First-principles data

| formula | symmetry | system | method | remark | work function Φ [eV] |
|---|---|---|---|---|---|
| (11-20)-oriented trigonal PtNi3Cu2Al4 surface | P3m1, No. 156 | 8.0 Å film | vdW-DF3-opt2 | - | 4.86 |
| RuPdZnGa | F-43m | (110) surface, 6.4 Å film | HSE06 hybrid DFT | - | 4.75 |
| HfNb2Se6 | - | free-standing 2D crystal | r²SCAN+SOC | - | 5.31 |
| PdAuCuSn2 | - | (11-20) slab, about 9 Å thick (on the ordered crystal's own axes), with Bi for the outermost Sn | DFT (PBEsol) | - | 4.39 |
| Pt3AuZn4 | P4/mmm | (110) surface, 10.1 Å film | r2SCAN meta-GGA | - | 4.76 |
| Co5Pd3 | P3m1 | (11-20) surface, 3.9 Å film | r2SCAN meta-GGA | - | 4.56 |
| RbCrSe2 | P-3m1 | (11-20) surface, 3.8 Å film | DFT (PBEsol) | - | 3.34 |
| (110)-oriented tetragonal AuAg5 surface | P4/mmm, No. 123 | 8.2 Å film | r2SCAN meta-GGA | - | 4.25 |
| eta-AuSn4 | Ccce | (010) surface, 5.9 Å film | DFT (PBEsol) | - | 3.78 |
| (010)-oriented monoclinic Au6Ag5Sn surface | C2/m, No. 12 | 8.7 Å film | r2SCAN meta-GGA | - | 4.40 |
| (001)-oriented tetragonal ZrIr2 surface | I4_1/amd, No. 141 | 18.5 Å film | DFT (PBEsol) | - | 4.66 |
| SnMoSe3Te | Pm | sheet, 1 layer | rev-vdW-DF2 | doubtful | 5.49 |
| (100)-oriented monoclinic Cu2In2Sb surface | C2/m, No. 12 | 4.3 Å film | r2SCAN meta-GGA | - | 4.64 |
| Ti2TaBi | - | (110) film, about 12 Å thick | DFT-LDA | - | 4.08 |
| ErZn | - | (110) slab, about 7 Å thick, with Y for the outermost Er | HSE06 hybrid DFT | - | 3.78 |
| (001)-oriented monoclinic CoTi2S4 surface | C2/m, No. 12 | 10.2 Å film | DFT (PBEsol) | - | 4.99 |
| (110)-oriented tetragonal Ta8Sn surface | I4/mmm, No. 139 | 13.9 Å film | r²SCAN+SOC | - | 4.93 |
| Mg5Pd4Ni | P4/mmm | (110) surface, 8.5 Å film | HSE06 hybrid DFT | - | 3.94 |
| (110)-oriented monoclinic Y8IrZn2 surface | C2/m, No. 12 | 4.8 Å film | DFT (PBEsol) | - | 2.94 |
| (100)-oriented tetragonal Y4N3 surface | I4/mmm, No. 139 | 7.3 Å film | r2SCAN meta-GGA | - | 2.12 |
| (11-20)-oriented rhombohedral Cu2Sb3 surface | R-3c, No. 167 | 14.0 Å film | r2SCAN meta-GGA | doubtful: this method may have relaxed the cell to another structure than the given one | 4.82 |
| (110)-oriented cubic LaYRuPd surface | F-43m, No. 216 | 9.9 Å film | r²SCAN+SOC | - | 3.22 |
| (11-20)-oriented rhombohedral Ti2ZrMoC4 surface | R3m, No. 160 | 7.8 Å film | BEEF-vdW | - | 3.94 |
| ScPd | - | (110) slab, about 9 Å thick, with Zr for the outermost Sc | DFT-LDA | - | 3.30 |